DFT results

1. acetylacetone (enol) adsorbed on bare WC(0001), ending in W, coverage 1.14 per nm², intact: vdW-DF2 shortest O(adsorbate)-W(surface) bond length 2.17 Å